Simulation summary

## NaZnTeH (space group R-3m, No. 166)
DFT-r2SCAN results
average electron effective mass: 0.31 m₀

## Mg2CdHgS2Se2 (space group Pmm2, No. 25), -1.5% biaxial strain in the (010) plane
DD-r2SCANH+SOC results
calculated energy gap: 2.48 eV

## Ba2CuO2Br (space group R-3m, No. 166)
DFT-r2SCAN results
lowest zone-centre optic mode frequency (negative when imaginary): 44.83 cm⁻¹
mean κ_lat (T = 300 K): 4.235 W m-1 K-1
phonon thermal conductivity κph in the plane normal to c at 300 K: 4.552 W m-1 K-1
c-axis lattice thermal conductivity at 300 K: 3.600 W m-1 K-1
average lattice thermal conductivity of the isotopically pure crystal at 300 K: 4.270 W m-1 K-1

## Sc4PSe3 (space group Pm-3m)
PET-OMAD-S (machine-learned potential) results
remark: without LO-TO splitting
highest optical phonon frequency at Γ: 294 cm⁻¹

## SnZn4Te2Se3 (space group Cm, No. 8)
rev-vdW-DF2 results
V/N: 27.9 Å^3/atom

## Al2Ga2SbAs3 (space group Pmm2, No. 25)
optB88-vdW results
E_form: -0.40 eV per atom

## CsH2N (space group Cm)
DFT-HSE06 results
V/N: 19.6 Å^3/atom

## Be2STe (space group I-42d, No. 122), +3.6% biaxial strain in the (001) plane
PBEsol+D3 results
calculated energy gap: 3.41 eV

## LiScAgAl (space group F-43m, No. 216)
DFT-HSE06 results
remark: without LO-TO splitting
highest optical phonon frequency at Γ: 377 cm⁻¹

## CuTi2As3 (space group P-4m2)
DFT-r2SCAN results
E_form: -0.62 eV per atom

## Ga3PAs2 (space group Cmc21, No. 36)
GFN1-xTB (tight binding) results
V/N: 23.5 Å^3/atom

## potassium hexafluoroplatinate(V) (KPtF6) (space group R-3, No. 148)
r2SCAN+D3(BJ)+SOC results
remark: doubtful: the average over energy may be far from the value at the Fermi level itself, and can even change the other way
density of states within about 0.2 eV of the Fermi energy: 0.703 states/eV per atom